Crystal, Symmetry, System, Method, Result
α-Sn, -, "Sn_{i}[0] defect, 32-site supercell", LDA, D(E) averaged from about 0.4 eV below to about 0.4 eV above EF 0.143 states/eV per atom
Pb2SiGeO8, Pm, -, LDA, conduction-band effective mass 0.31 m₀